Calculated properties

RhSn in P2_13, no. 198, +1% [110] uniaxial strain, lateral dimensions fixed; PBEsol (remark: doubtful); density of states N(E) averaged over approximately EF ± 0.2 eV: 0.254 states/eV per atom